Computed values

At the LDA on r²SCAN+rVV10 geometries level, a free-standing (110) film of 6 cation layers cut from tetragonal (P42/nmc) Hf0.5Zr0.5O2 (indexed on a 3.6 × 3.6 × 5.2 Å cell, Hf and Zr in alternate planes, 1×2 cell, bare, held to its symmetry) (remark: not checked against measurements) shows an energy of the crystal that it was cut from relative to the bulk monoclinic (P21/c) phase of 84.7 meV per cation.
At the one-shot HSE06 on r²SCAN+rVV10 orbitals and geometries level, a vacuum-separated ZrO₂ (101) slab containing 8 cation planes and constructed from the non-centrosymmetric orthorhombic structure (space group Pca2_1) (c as the polar axis, uptake of 3 HF per surface in a 37 Å² cell) (remark: not checked against measurements) shows an energy of the crystal that it was cut from relative to the bulk monoclinic (P21/c) phase of 62.4 meV per cation.
According to PBEsol on r²SCAN+rVV10 geometries, a t-HfO₂ (112) slab in vacuum (P42/nmc, 8 cation layers) (indexed with a = 3.6 Å, b = 3.6 Å, c = 5.2 Å, 2 × (O → 2 F) per 36 Å² surface cell on each side) (remark: not checked against measurements) has an energy of the crystal that it was cut from relative to the bulk monoclinic (P21/c) phase of 134.8 meV per cation.